When Na5(HPO4)(PO4) in Pmn21 is calculated with r2SCAN, the net magnetic moment μ is 0.00 Bohr magnetons per atom. We ran r²SCAN+D4 on cadmium(II) sulfate (CdSO₄) in Cmcm and found that its net magnetic moment μ is 0.00 Bohr magnetons per atom. We ran r2SCAN on KZn₂Sb₂ in I4/mmm and found that its net magnetic moment μ is 0.00 Bohr magnetons per atom. We ran r2SCAN on KTeSe in I4̄2d and found that its net magnetic moment μ is 0.00 Bohr magnetons per atom. We ran r2SCAN on potassium tetrahydrogallate (KGaH₄) in Pnma and found that its net magnetic moment μ is 0.00 Bohr magnetons per atom. We ran r2SCAN on CsLa(SeO₄)₂ in P2₁/c and found that its net magnetic moment μ is 0.00 Bohr magnetons per atom. We ran r²SCAN+rVV10 on SrCrF₈ in P2/m and found that its net magnetic moment μ is 0.13 Bohr magnetons per atom. We ran r²SCAN+rVV10 on K2NbOBr5 in Imm2 and found that its net magnetic moment μ is 0.00 Bohr magnetons per atom. We ran r2SCAN on ScZr₂Tc in Fm3̄m (remark: the magnetic order is undecided) and found that its net magnetic moment μ is 0.06 Bohr magnetons per atom. We ran r²SCAN+rVV10 on Ba₂NiH₆ in C2/m and found that its net magnetic moment μ is 0.00 Bohr magnetons per atom. We ran r2SCAN on Li₅GeSi in R3m and found that its net magnetic moment μ is 0.00 Bohr magnetons per atom. We ran r2SCAN on LaPdHg in P-62m and found that its net magnetic moment μ is 0.00 Bohr magnetons per atom. When Mg₂OsH₆ in Fm3̄m is calculated with r²SCAN+D3, the net magnetic moment μ is 0.00 Bohr magnetons per atom. When MgCuAl in Pnma is calculated with r²SCAN+rVV10, the net magnetic moment μ is 0.00 Bohr magnetons per atom. When NaBaSeF in P4/nmm is calculated with r²SCAN+rVV10, the net magnetic moment μ is 0.00 Bohr magnetons per atom. We ran r2SCAN on Na2CrO4 in R-3 and found that its net magnetic moment μ is 0.00 Bohr magnetons per atom. We ran r2SCAN on theta-aluminium oxide and found that its net magnetic moment μ is 0.00 Bohr magnetons per atom. We ran r²SCAN+U on LiCo₃O₄ in C2/m and found that its net magnetic moment μ is 0.00 Bohr magnetons per atom. When thorium diboride (ThB₂) in P6/mmm is calculated with r2SCAN, the net magnetic moment μ is 0.00 Bohr magnetons per atom. When K₅BaH₂ in P3̄m1 is calculated with r²SCAN+rVV10, the net magnetic moment μ is 0.03 Bohr magnetons per atom. We ran r2SCAN on Rb₂RhH₅ in P4/mmm and found that its net magnetic moment μ is 0.00 Bohr magnetons per atom. We ran r2SCAN on BaNbS₃ in P6₃/mmc and found that its net magnetic moment μ is 0.00 Bohr magnetons per atom. We ran r2SCAN on wurtzite magnesium sulphide in P6₃mc and found that its net magnetic moment μ is 0.00 Bohr magnetons per atom. We ran r2SCAN on Hf₄In₅Al in P4/m and found that its net magnetic moment μ is 0.00 Bohr magnetons per atom. When zinc metavanadate (ZnV₂O₆) in Amm2 is calculated with r2SCAN, the net magnetic moment μ is 0.00 Bohr magnetons per atom. When LiMoF₆ in P1̄ is calculated with r²SCAN+U (remark: the magnetic order is undecided), the net magnetic moment μ is 0.12 Bohr magnetons per atom. We ran r2SCAN on MgNi₂Be₄ in I4/mmm and found that its net magnetic moment μ is 0.00 Bohr magnetons per atom. When MnCr₂Se₄ in C2/m is calculated with r2SCAN, the net magnetic moment μ is 1.57 Bohr magnetons per atom. When Na₂Pt in P6/mmm is calculated with r2SCAN, the net magnetic moment μ is 0.00 Bohr magnetons per atom. When Na11Hg2Cd2 in C222 is calculated with r2SCAN, the net magnetic moment μ is 0.00 Bohr magnetons per atom. We ran r²SCAN+rVV10 on Tl₂PdTeS in Pmc2₁ and found that its net magnetic moment μ is 0.00 Bohr magnetons per atom. We ran r²SCAN+rVV10 on CaSnS₂ in P4/mmm and found that its net magnetic moment μ is 0.00 Bohr magnetons per atom.